First-principles data

tetragonal ordered Ga0.5Al0.5Sb (space group P-4m2, no. 115), Mn(Al) center, alloy with an ordered atomic arrangement by r2SCAN+rVV10 -> dNN(Mn–Sb) at q = 0 2.65 Å, displacement of Mn from the lattice site in charge state 0 0.01 Å, dNN(Mn–Sb) at q = -1 2.67 Å, displacement of Mn from the lattice site in charge state -1 0.01 Å